| Crystal | Symmetry | Case | Theory | Result |
|---|---|---|---|---|
| Cd4SSe2Te | P3m1 | -1% biaxial strain in the (0001) plane | DFT-HSE06 | calculated lowest direct bandgap 0.572 eV |
| In₅P₄Sb | R3m, #160 | -3% (0001) biaxial strain | GFN1-xTB (tight binding) | energy difference ΔE with respect to the unstrained lattice 16.26 meV per atom; average in-plane stress (σ_xx + σ_yy)/2 (tensile > 0) -3.176 GPa |